Computed values

| compound | symmetry | theory | absorption of a small sphere in water (400 to 700 nm) [μm²/μm³] | absorption of a small sphere in water (700 to 1350 nm) [μm²/μm³] |
|---|---|---|---|---|
| AgZn₃Ga₄ | C2/m, No. 12 | DFT-r2SCAN | 4.2 | 1.4 |